Simulation summary

skutterudite Sn3Ir2Te3 (R-3) by r²SCAN+rVV10 -> shear modulus 59 GPa, Young's modulus 147 GPa
UIrAl (P-62m) by r2SCAN -> shear modulus 57 GPa, Young's modulus 151 GPa